First-principles data

At the DFT (r2SCAN) level, Ba2Mg6In (space group C2/m) shows a shortest interatomic contact of 2.904 Å. According to DFT (PBEsol), magnesium selenide (MgSe2) (space group No. 12) has a shortest interatomic contact of 2.409 Å. At the DFT (r2SCAN) level, Pd8AuIn2 intermetallic (space group No. 12) shows a shortest interatomic contact of 2.697 Å. According to DFT (r2SCAN), Ca5Ag intermetallic (space group No. 12) has a shortest interatomic contact of 3.073 Å. At the hybrid DFT (HSE06) level, GeO8Sc4 (space group No. 12) shows a shortest interatomic contact of 1.873 Å. According to DFT (r2SCAN), TiNb4 intermetallic (space group No. 12) has a shortest interatomic contact of 2.802 Å. At the hybrid DFT (HSE06) level, Rb2Te5 (space group C2/m) shows a shortest interatomic contact of 2.767 Å. According to DFT (PBEsol), calcium gold bismuth selenide (CaAuBiSe3) (space group No. 11) has a shortest interatomic contact of 2.643 Å. At the DFT (r2SCAN) level, TaW5 intermetallic (space group No. 12) shows a shortest interatomic contact of 2.721 Å. According to DFT (r2SCAN), BrCsHgI2 (space group No. 11) has a shortest interatomic contact of 2.606 Å. At the DFT (r2SCAN) level, palladium zinc antimonide (Pd8Zn2Sb) (space group No. 12) shows a shortest interatomic contact of 2.546 Å. At the hybrid DFT (HSE06) level, ordered CdSe0.5Te0.5 (space group No. 8) shows a shortest interatomic contact of 2.662 Å.